Simulation summary

Calculations on a Ga atom (neighbours O at 1.80, 1.82, 1.83 and 1.87 Å; nearest metal Ga at 2.96 Å; 3.23 Å from the defect) at an O vacancy (charge +1; the missing O was bonded to 3 Ga; nearest metals Ga at 1.5 Å, Ga at 1.8 Å, Ga at 2.3 Å, Ga at 3.2 Å and Ga at 3.3 Å) in amorphous Ga2O3 with r²SCAN (remark: not checked against measurements; a learned potential made the glass; this method's Ga and In couplings were 30 to 70% too small in two measured radicals; the isotropic part lacks core polarization; this form is never the stable one in HSE06) yield an isotropic hyperfine coupling a$_{iso}$ of gallium-69 of -36.6 MHz, a ⁶⁹Ga hyperfine tensor principal component with the smallest absolute value of -35.4 MHz, an intermediate-magnitude ⁶⁹Ga A-tensor principal component of -36.8 MHz and a principal ⁶⁹Ga HFCC (largest in magnitude) of -37.7 MHz. With r²SCAN, we obtain for a Ga atom (neighbours O at 1.84, 1.86, 1.91 and 1.94 Å; nearest metal Ga at 2.81 Å; 4.01 Å from the defect) at an O vacancy holding two H (charge +1; as H2; the missing O was bonded to 1 Ga and 2 Zn; nearest metals Ga at 1.8 Å, Zn at 2.6 Å, Zn at 2.8 Å, In at 3.1 Å and Ga at 3.7 Å) in amorphous InGaZnO4 of low density (4.75 g/cm³) (remark: not checked against measurements; a learned potential made the glass; the structure isn't a minimum in HSE06; this method's Ga and In couplings were 30 to 70% too small in two measured radicals; the isotropic part lacks core polarization; this form is never the stable one in HSE06) an isotropic hyperfine coupling a$_{iso}$ of gallium-69 of 33.1 MHz, a ⁶⁹Ga hyperfine tensor principal component with the smallest absolute value of 31.7 MHz, an intermediate-magnitude ⁶⁹Ga A-tensor principal component of 32.8 MHz and a principal ⁶⁹Ga HFCC (largest in magnitude) of 34.6 MHz.